Simulation summary

- wurtzite GaN, substitutional Ca on the Ga site, charge 0, spin 1/2, about Cs symmetry, nucleus: Ga with 4 N at 1.93 to 1.95 Å, 3.38 Å from the atom with the most spin: HSE06 hybrid DFT (remark: the isotropic part lacks core polarization) isotropic hf interaction constant a of ⁶⁹Ga -11.3 MHz, axial hyperfine coupling constant b of ⁶⁹Ga (with A∥ = a + 2b) 0.53 MHz
- beta-Ga2O3, substitutional S on the O site, charge +3, spin 1/2, on the O site with 3 Ga at a mean 1.91 Å, about C1 symmetry, nucleus: Ga with 3 O at 1.78 to 1.81 Å and 1 S at 2.36 Å, 2.36 Å from the atom with the most spin: HSE06 hybrid DFT (remark: this charge is never the stable one; the isotropic part lacks core polarization) isotropic hf interaction constant a of ⁶⁹Ga -26.1 MHz, axial hyperfine coupling constant b of ⁶⁹Ga (with A∥ = a + 2b) -0.75 MHz